Computed values

crystal	symmetry	case	method	remark	result
hydroxylated α-cristobalite SiO2(101) (single silanols, 4.9 OH/nm²)	-	C atom (in C7H12HfN; bonded to 3 H and N; C-N 1.45 Å) of the adsorbed product of the step O-Hf(C5H5)(NMe2)2* + H2 → O-HfH(C5H5)(NMe2)* + HNMe2 (earlier: HfCp(NMe2)3 binds at O-H and loses NMe2 as HNMe2), areal coverage of 0.61 per square nanometer	r²SCAN+rVV10	the product may have lower forms	shortest C–H bond length 1.09 Å; longest C–H bond length 1.10 Å; height z (z = 0 at the top heavy atom of the adsorbate-free surface) 1.5 Å
H/Si(110) (1 H on each first-layer Si)	-	reaction Si-H* + SiH4 → Si-SiH3* + H2, 1.25 nm² periodic slab, gas held at 10 Pa	transition-state theory on r²SCAN+rVV10	not checked against measurements	log10 of the pre-exponential factor for product desorption in s⁻¹ at 250 °C 11.4; lg(k_des/s⁻¹) for gaseous product desorption, T = 250 °C 11.9
initially clean Cu(100) after adsorption of 1.0 Cl atoms per nm²	-	removal of one surface atom as Cu(g), surface unit cell of 1.01 nm²	RPBE//r²SCAN+rVV10	not checked against measurements; an upper bound	removal energy at the easiest site found, with any ligands taken from the surface 3.23 eV
β-Si3N4(0001) with NH2 and NH coverages of 6.0 and 6.0 nm⁻²	-	band of the scissor of NH2 bonded to Mo (one mode per cell) at the reacting site after the step N-MoF5* + NH3 → N-MoF4(NH2)* + HF (earlier: MoF6 binds at N-H and loses F as HF; one surface proton had also moved), 1.5 nm² supercell	DFT-PBEsol	not checked against measurements; the product may have lower forms; rough, from few k-points	in-plane IR intensity per cell (x + y) 11 km/mol
tetragonal lanthanum disilicide	#141	Si-rich by 0.2 at.%	PBEsol + transition-state theory with r²SCAN vibrations	the same calculation in r2SCAN missed its lab check on diffusion in compounds; leaves out a mechanism that could be faster; a lower path may exist	diffusion activation energy Q of Si in the c direction at 300 °C (net atomic transport, not tracer) 1.76 eV; log10 D_Si (cm²/s) at 100 °C, ∥ c, net transport, not tracer -24.0; log10 D_Si (cm²/s) at 300 °C, ∥ c, net transport, not tracer -15.7; log10 D_Si (cm²/s) at 400 °C, ∥ c, net transport, not tracer -13.4
gas-phase dissociative ionization e⁻ + Mn(EtCp)2 → Mn(EtCp)⁺ + EtCp + 2 e⁻	-	-	PBE0-D3(BJ)//ωB97X-D3(BJ)	not checked against measurements; a ground state's spin is unsure	thermodynamic threshold (T = 0 K) 9.08 eV
amorphous InGaZnO4	-	In atom (with a share of the trapped electrons; neighbours O at 2.15, 2.20 and 2.22 Å; nearest metal In at 2.85 Å; 2.95 Å from the defect) at interstitial H (charge -1; as a hydroxyl; nearest metals Ga at 2.7 Å, In at 2.8 Å, In at 2.8 Å, Zn at 2.9 Å and In at 2.9 Å)	HSE06 ΔSCF on r²SCAN geometries	not checked against measurements; a learned potential made the glass; it may ionize in a larger cell; metals trap two of the electrons, and in HSE06 such forms are almost never as stable as charge +1; without the cell's charged background, about 0.2 eV higher per unit of positive charge	In 3d XPS binding energy shift vs. the mean over In atoms in the defect-free film -0.95 eV
cubic Mo3Al	#223	Cl at a vacancy trap on the Mo sublattice, Cl coordinated by 3 Al and 6 Mo	DFT-r2SCAN	-	minimum Cl-Al distance 2.44 Å; minimum Cl-Mo distance 2.46 Å; off-centre distance of chlorine from the closest ideal molybdenum site (vacated) 0.73 Å
Pca2_1 HfO2(001) ferroelectric capacitor with Si-terminated CoSi2(001) electrodes under short-circuit boundary conditions	-	ferroelectric: 8 cation layers, single domain, electrodes: fluorite-type CoSi2 strained to the ferroelectric, interfaces: abrupt, polarization reference: cubic fluorite	PBEsol in Quantum ESPRESSO on r²SCAN+rVV10 geometries	not checked against measurements; the electrode is strained by up to 5.6%	out-of-plane E-field in the film (negative if depolarizing) -0.5 MV/cm
isolated slab with 6 metal-atom layers built from bulk ferroelectric Pca21 ZrO2 in the (001) orientation	-	bulk polarization along c, both surfaces with 1 H2O adsorbed apiece per 27 Å² cell, surface polarity assigned as cleaved	r²SCAN+rVV10	not checked against measurements; the film left that phase as it relaxed, and what it became depends on the search	deviation of the cation interplanar spacing d_1,2 from its bulk value (planes indexed from the surface with positive polarization charge) 2.3 %; deviation of the cation interplanar spacing d_2,3 from its bulk value (planes indexed from the surface with positive polarization charge) 4.2 %; deviation of the cation interplanar spacing d_3,4 from its bulk value (planes indexed from the surface with positive polarization charge) 4.1 %; deviation of the cation interplanar spacing d_4,5 from its bulk value (planes indexed from the surface with positive polarization charge) 4.0 %; deviation of the cation interplanar spacing d_5,6 from its bulk value (planes indexed from the surface with positive polarization charge) 2.8 %
fluorosilicate glass (SiOF) with 7% F (modelled as Si36F8O68)	-	reaction Si-O + HCl → Si-Cl + H-O of one molecule with one Si-O bond, at one 1.62 Å bond picked as typical, with the attacked Si bonded to 4 O, and the leaving O to 2 Si at an angle of 142° to the bond	PBE0-D3(BJ) on r²SCAN+rVV10 geometries	not checked against measurements; the glass is a bond-switching model	energy of the pre-reaction complex relative to the gas-phase molecule and the bare glass -0.44 eV
Al at the Σ11 (113)[1-10] symmetric tilt grain boundary in fcc Ir	-	one solute atom per 0.86 nm²	DFT-PBEsol	only its sign in r2SCAN was checked against measurements	solute-induced change in the work of separation per solute atom in the Rice-Wang model, solute staying where cleavage leaves it (negative = embrittling) -0.42 eV
gaseous Me2O	-	name: dimethyl ether	ωB97X-D3(BJ)	-	vibrational zero-point energy 2.185 eV
single titanium solute atom on a substitutional site 4.6 Å below the (111) surface of platinum	-	-	RPBE on rescaled rev-vdW-DF2 geometries	the same calculation in rev-vdW-DF2 missed its lab check on pure metals	Ti-for-Pt substitution energy vs. solid titanium and platinum -3.90 eV
hydroxylated (-111) face of monoclinic-phase HfO2 bearing 2.3 terminal and 2.3 bridging OH groups per square nanometer	-	-	r²SCAN ΔSCF on r²SCAN+rVV10 geometries	its lab check passed, but had no case like this	E_B(O 1s) (interior site ~5 Å deep, E_vac = 0, calibrated to one experimental line) 535.20 eV
polar orthorhombic (Pca21) Hf0.5Zr0.5O2 with La on 6.25% of the cation sites and F on 3.12% of the anion sites	-	fully relaxed at zero stress, one Hf15Zr15La2O62F2 special quasirandom structure, uniform switching path that exchanges the polar and spacer layers	DFT-r2SCAN	the same calculation in r2SCAN+rVV10 missed its lab check; another path to the same state is lower; real films switch at far lower fields	intrinsic E_c from the steepest slope of the path (forward) 11.0 MV/cm; E_c,int from the path's maximum slope, backward direction 5.7 MV/cm